Calculated properties

crystal  case  method  remark  nuclear quadrupole coupling constant C_Q of ⁷¹Ga [MHz]  η (EFG)
amorphous InGaZnO4 of low density (5.24 g/cm³)  Ga atom (with a share of the trapped electrons; neighbours O at 1.93, 2.02 and 2.05 Å; nearest metal Zn at 2.47 Å; 1.67 Å from the defect) at an O vacancy holding one H (charge -1; as H on metal; the missing O was bonded to 2 Ga and 1 Zn; nearest metals Zn at 1.5 Å, Ga at 1.7 Å, Ga at 2.1 Å, In at 3.3 Å and In at 3.8 Å)  LAK on r2SCAN geometries  such values missed their lab check; a learned potential made the glass; metals trap two of the electrons, and in HSE06 such forms are almost never as stable as charge +1  -35.1  0.24